First-principles data

Crystal	Space group	System	Theory	Adsorption energy of atomic hydrogen on a surface anion [eV]
triclinic GaTi$_3$O$_8$	P$\bar{1}$	(201)-oriented surface, on: anion	r2SCAN+U	-1.50
triclinic LuBiMg$_2$O$_6$	P$\bar{1}$	(1$\bar{1}$0)-oriented surface	DFT (r2SCAN)	-1.08